Calculated properties

With AFQMC on the volume (with the RPA's size correction), we obtain for Ba2CeZrO6 (R-3, #148) a volume by AFQMC of 15.87 Å³ per atom, a correction by AFQMC to the volume of -0.9 % and a bulk modulus by AFQMC of 140 GPa. With AFQMC on the volume (with the RPA's size correction and r2SCAN's curve), we obtain for BeWN2 (R3m, #160) a volume by AFQMC of 8.83 Å³ per atom and a bulk modulus by AFQMC of 307 GPa.